DFT-HSE06 predicts that Ga3AlN4 (Pmn21) has a volume of 11.1 Å³/atom.
DFT-r2SCAN predicts that SrTeF6 (I-4) has a volume of 20.6 Å³/atom.
DFT-r2SCAN predicts that K8Ag2MoS8 (P2/c) has a volume of 33.9 Å³/atom.
r2SCAN+rVV10 gives ScReAs3 (P21/m) (spin polarisation off) a volume of 17.9 Å³/atom.
r2SCAN+rVV10 gives Ge2WO7 (C2221) a volume of 9.9 Å³/atom.
r2SCAN+rVV10 predicts that YCuNiS4 (Pnma) has a volume of 19.1 Å³/atom.
DFT-r2SCAN gives AlSi4C4N (R3m) a volume of 10.4 Å³/atom.
DFT-r2SCAN predicts that Mo7Si3 (P2/m) has a volume of 14.7 Å³/atom.